Simulation summary

At the r²SCAN level, Y2Au3Si [Pmm2] shows a resistivity times mean free path along worst axis of 34.5 ×10⁻¹⁶ Ω m².

According to r²SCAN, NbMnNiPt [Pmmm] has an interband ε2 (0.5 eV) of 27, an interband ε2 (0.75 eV) of 36, an interband ε2 (1 eV) of 37, an interband ε2 (1.25 eV) of 35, an interband ε2 (1.5 eV) of 41 and an interband ε2 (2 eV) of 36.

At the r²SCAN level, BaCaCuGe₃ [Fmmm] shows a mean Bader charge (Ba) of 1.22 e, a mean Bader charge (Ca) of 1.44 e, a mean Bader charge (Cu) of -0.36 e and a mean Bader charge (Ge) of -0.77 e.

At the r²SCAN level, MnFe₂SnC [C2/m] shows a field gradient Vzz (Mn) of -9.99 ×10²¹ V/m², a field gradient's asymmetry (Mn) of 0.13, a quadrupole coupling size (Mn) of 79.7 MHz, a highest NQR line (Mn) of 23.8 MHz, a field gradient Vzz (Fe) of -7.38 ×10²¹ V/m² and a field gradient's asymmetry (Fe) of 0.49.

At the r²SCAN level, Y₂Rh₂ZnAl [Ibam] shows an interband ε2 (0.5 eV) of 79, an interband ε2 (0.75 eV) of 55, an interband ε2 (1 eV) of 37, an interband ε2 (1.25 eV) of 33, an interband ε2 (1.5 eV) of 25 and an interband ε2 (2 eV) of 15.

According to r2SCAN+U, KAg₂UCl₈ [P1̄] has a mean electron effective mass of 11.00 m_e.

According to r²SCAN, Mn₄AlSiC₂ [P6̄m2] has a formation energy of -0.2 eV/atom.

At the r²SCAN level, Gd₂Si₂O₇ [C2/m] shows a mean Bader charge (Gd) of 2.24 e, a mean Bader charge (Si) of 3.33 e and a mean Bader charge (O) of -1.59 e.

According to r²SCAN, ZrPt₅Ga [P4/mmm] has a mean Bader basin volume (Zr) of 11.3 Å³, a mean Bader basin volume (Pt) of 18.6 Å³ and a mean Bader basin volume (Ga) of 10.2 Å³.

According to r²SCAN, Y₂ScAl₆ [P6/mmm] has a unscreened plasma energy of free electrons of 4.60 eV, a least unscreened plasma energy over polarisations of 3.83 eV, a lowest plasmon of 14.80 eV, a sunlight absorbed by an opaque piece of 44 %, a daylight through a 10 nm film of 23 % and a width of hyperbolic range of 0.00 eV.

At the r2SCAN+rVV10 level, C₁₂H₁₂N₂O₄S₂ [C2/c] shows an electrons per atom (filled shells, N 2p) of 3.7, a band centre from the valence band top (filled shells, N 2p) of -6.38 eV, an electrons per atom (filled shells, S 3p) of 4.3 and a band centre from the valence band top (filled shells, S 3p) of -1.24 eV.

According to r²SCAN, Sr₂Mg₃Ir₂ [C2/m] has a calculated band gap with spin-orbit coupling of 0.00 eV.